First-principles data

Crystal & System & Functional & Remark & EB(Si 2p3/2) (adsorbate-free surface E_vac = 0, calibrated to one experimental line) [eV] & Si 2p3/2 binding energy shift relative to the substrate peak [eV] \\
\hline
(100) surface of Si0.5Ge0.5 with each dimer capped by OH at silicon and H at germanium, the groups alternating sides along the row & surface Si atom (bonded to Si and 2 Ge, and to Si of the adsorbate; 1.6 Å below the adsorbate-free surface's top heavy atom) beside reacted Si2H6 (split into SiH3 (on Si) and H4OSi (with OH from the slab, with no bond to the surface)), coverage 0.82 per nm² & HSE06 ΔSCF on r2SCAN+rVV10 geometries & its lab check passed, but had no case like this; one random arrangement of the alloy; other products may be lower & 103.78 & 0.05 \\
Si(111), with one Cl on each top Si atom & surface Si atom (bonded to 3 Si, and to C of the adsorbate; 2.0 Å below the adsorbate-free surface's top heavy atom) beside reacted AlMe2(OiPr) (split into C4H10AlClO (with Cl from the slab, with no bond to the surface) and CH3 (on Si)), coverage 0.87 per nm² & HSE06 ΔSCF on r2SCAN+rVV10 geometries & its lab check passed, but had no case like this; other products may be lower & 105.24 & 0.01 \\